First-principles data

With DFT (PBEsol), we obtain for tetragonal La₂Ag₄Al₃Si (P4̄m2) (remark: doubtful) a density of states within about 0.2 eV of the Fermi energy of 0.606 states/eV per atom.
Calculations on Ag3BiSe4 (I-42m) (-1.2% biaxial strain in the (001) plane) with MVS yield a density of states within about 0.2 eV of the Fermi energy of 0.440 states/eV per atom.
With OFR2, we obtain for TaWCo4Al2 (P4/mmm) a density of states within about 0.2 eV of the Fermi energy of 0.343 states/eV per atom, a spin polarization ratio near the Fermi energy of 52.80 % and a maximum site-projected spin moment of 1.165 μB.
With SCAN, we obtain for tetragonal Nb₃Pd₂ (I4/mmm) a density of states within about 0.2 eV of the Fermi energy of 0.715 states/eV per atom.
Calculations on tetragonal Ru₅Pt₄ (I4/mmm) (+3% uniaxial strain along [110]) with DFT (PBEsol) yield a density of states within about 0.2 eV of the Fermi energy of 0.883 states/eV per atom, an E_strain of 14.30 meV atom⁻¹ and a stress along the uniaxial loading direction (positive for tension) of 10.84 GPa.
Calculations on rhombohedral Ti₂CoPtSi₂ (R3m) (on the lattice of Ti2CoNiSi2) with PBEsol+SOC yield a density of states within about 0.2 eV of the Fermi energy of 0.569 states/eV per atom.
With WC, we obtain for hexagonal AgZrPd₂ (P6₃/mmc) a density of states within about 0.2 eV of the Fermi energy of 0.497 states/eV per atom.
With HSE06 hybrid DFT, we obtain for tetragonal Hf₂Fe₂RhPdAl₂ (P4̄m2) a density of states within about 0.2 eV of the Fermi energy of 0.137 states/eV per atom, a spin polarization ratio near the Fermi energy of 99.33 % and a maximum site-projected spin moment of 1.227 μB.
Calculations on Pd5Ag2Se (I4mm) with HSE03+SOC yield a density of states within about 0.2 eV of the Fermi energy of 0.309 states/eV per atom.
With HSE06 hybrid DFT, we obtain for B1 neptunium monotelluride a density of states within about 0.2 eV of the Fermi energy of 1.647 states/eV per atom, a spin polarization ratio near the Fermi energy of 80.57 % and a maximum site-projected spin moment of 3.993 μB.
With SCAN+rVV10, we obtain for tetragonal dinickel boride (I4/mcm) (+6.75% shear strain between [001] and [100]) a density of states within about 0.2 eV of the Fermi energy of 0.572 states/eV per atom.
With OFR2, we obtain for rhombohedral antimony tritelluride (R3̄m) (-1.5% biaxial strain in the (10-10) plane) a density of states within about 0.2 eV of the Fermi energy of 0.333 states/eV per atom.
With TASK, we obtain for rhombohedral SmAlH₆ (R3̄m) a density of states within about 0.2 eV of the Fermi energy of 0.559 states/eV per atom, a spin polarization ratio near the Fermi energy of 100 % and a maximum site-projected spin moment of 5.043 μB.
Calculations on tetragonal V₅S₄ (I4/m) (+1.2% biaxial strain in the (100) plane) with r2SCAN meta-GGA yield a density of states within about 0.2 eV of the Fermi energy of 0.622 states/eV per atom, an E_strain of 2.888 meV atom⁻¹ and an avg. in-plane stress (+ = tension) of 2.658 GPa.
With DFT (PBEsol), we obtain for monoclinic Si₃CoPt₄ (C2/m) a density of states within about 0.2 eV of the Fermi energy of 0.484 states/eV per atom.
Calculations on rhombohedral InAl₄N₂As₃ (R3m) (on the lattice of InGa4N2As3) with vdW-DF3-opt2 yield a density of states within about 0.2 eV of the Fermi energy of 0.068 states/eV per atom.
Calculations on monoclinic Ca₂W₂N₅ (C2/m) (+3% shear strain between [010] and [001]) with vdW-DF-cx yield a density of states within about 0.2 eV of the Fermi energy of 0.183 states/eV per atom.
Calculations on monoclinic CuIrBr₆ (C2/m) with rev-vdW-DF2 yield a density of states within about 0.2 eV of the Fermi energy of 0.856 states/eV per atom, a spin polarization ratio near the Fermi energy of 4.85 % and a maximum site-projected spin moment of 0.181 μB.
With mBEEF, we obtain for CsCl-type VRu (+2.4% uniaxial strain along [111], other dimensions held) a density of states within about 0.2 eV of the Fermi energy of 1.626 states/eV per atom, a mean carrier speed at the Fermi energy of 3.164 10⁵ m/s, an E_strain of 8.618 meV atom⁻¹ and a stress along the uniaxial loading direction (positive for tension) of 7.973 GPa.
Calculations on triclinic Ag₇Al (P1̄) with r2SCAN meta-GGA yield a density of states within about 0.2 eV of the Fermi energy of 0.262 states/eV per atom.
Calculations on hexagonal Ta₄SnC₂Se (P6̄m2) (+3% uniaxial strain along [1-100]) with v2-sregTM yield a density of states within about 0.2 eV of the Fermi energy of 0.351 states/eV per atom.
With v2-sregTM, we obtain for delta′-Ti2N (I41/amd) (+0.75% biaxial strain in the (110) plane) a density of states within about 0.2 eV of the Fermi energy of 0.429 states/eV per atom.
With DFT-LDA, we obtain for tetragonal NpNi₂Ge₂ (I4/mmm) (remark: not the ground state) a density of states within about 0.2 eV of the Fermi energy of 2.251 states/eV per atom, a spin polarization ratio near the Fermi energy of 62.17 % and a maximum site-projected spin moment of 3.305 μB.
Calculations on Ru2Co3Ga (Cmmm) (on the lattice of Fe2Co3Ga) with DFT (PBEsol) yield a density of states within about 0.2 eV of the Fermi energy of 1.112 states/eV per atom, a spin polarization ratio near the Fermi energy of -9.58 % and a maximum site-projected spin moment of 0.972 μB.